{"formula": "2H-MoSe2", "case": "Ge_{Se}", "xc": "DD-RSH-CAM", "upper limit of the stable charge-state range [e]": 0.00, "lowest stable defect charge state [e]": -2}
{"formula": "(100) facet of HfN, Hf/N-terminated, with adsorbed CO", "case": "slab area 1.03 × 10⁻¹⁴ cm² per cell", "xc": "r²SCAN+rVV10//rev-vdW-DF2", "remark": "not checked against measurements; the surface itself rearranges; at best metastable in rev-vdW-DF2; a forced packing, past saturation; the program warned about an electronic state", "average E_ads at 15.6 adsorbates/nm², negative for exothermic adsorption [eV]": -0.74}
{"formula": "gas-phase reaction ReBr(CO)5 → Re(CO)5 + Br", "xc": "ωB97M-V//PBE0-D3(BJ)", "bond-breaking enthalpy at 298 K [kJ mol⁻¹]": 307.9, "Gibbs free energy of reaction at 298 K and 1 bar [kJ mol⁻¹]": 267, "Gibbs free energy of reaction at 500 K and 1 bar [kJ mol⁻¹]": 238, "Gibbs free energy of reaction at 700 K and 1 bar [kJ mol⁻¹]": 208}
{"formula": "rutile-type TiO2 with 1 Ga and 1 Ta substituted on the Ti sublattice per 8-formula-unit cell", "case": "most stable ordering identified (Cm), optimized at zero stress, undistorted rutile axes labeled so that a ≤ b", "xc": "PBEsol on r²SCAN+rVV10 geometries", "remark": "not checked against measurements", "⟨Z*aa⟩ of Ti [e]": 6.00, "site-averaged b-axis Born effective charge of titanium [e]": 6.00, "mean Z*cc(Ti) [e]": 7.06, "⟨Z*aa⟩ of Ga [e]": 3.85, "site-averaged b-axis Born effective charge of gallium [e]": 3.85, "mean Z*cc(Ga) [e]": 4.47}